Task: estimate the HSE06 with r2SCAN's spin-orbit shift result for a CH/molybdenum trioxide heterobilayer (remark: unreliable, as it has next to no gap).
Answer: computed Eg(bottom layer) 3.04 eV and computed Eg(top layer) 4.32 eV

Q: What does HSE06 with r2SCAN's spin-orbit shift give for ZrS2 on Mo0.5W0.5S2?
A: The computed Eg(bottom layer) is 2.05 eV and the computed Eg(top layer) is 1.98 eV.